Compound	Space group	Functional	Result
VRhRbCl6	P312, no. 149	r2SCAN+U+rVV10	nearest neighbours (Rh–Cl) 2.36 Å; nearest neighbours (V–Cl) 2.47 Å; nearest neighbours (Rb–Cl) 3.23 Å
AlNb4	Fmmm, no. 69	r2SCAN meta-GGA	nearest neighbours (Nb–Al) 2.79 Å; nearest neighbours (Nb–Nb) 2.80 Å